DFT results

Calculations on TiMoC in P3m1, no. 156 with PET-OMat-S (machine-learned potential) yield a polycrystalline shear modulus in the Voigt-Reuss-Hill approximation of 84.04 GPa, an E_Hill of 222.8 GPa, a C11 of 393.4 GPa, a C12 of 131.2 GPa, a C13 of 125.1 GPa and a C33 of 371.3 GPa. With PBEsol, we obtain for V_O× in α-quartz silicon dioxide in P3₂21, no. 154 (cell size N_atoms = 27) a mean radial shift ⟨Δr⟩ of the defect's first neighbours (negative if inward) of -0.305 Å and a max. displacement of host atoms of 0.514 Å. Calculations on In₃GaAlSb₅ in R3m, no. 160 with PET-OMat-S (machine-learned potential) yield a C44 of 17.13 GPa, a Poisson's ratio (Hill) of 0.286, an empirical-model Hv of 2.929 GPa, a longitudinal sound velocity vl (polycrystalline) of 3.553 km/s, an aggregate shear-wave velocity VS of 1.944 km/s and a ΘD (elastic) of 199.3 K. With AM05, we obtain for Al₁₀As₂Sb₅P₃ in Pm, no. 6 an E_mix (ref. Al₅AsSb₄ and Al₅AsP₄, both R3m) of 31.14 meV/atom.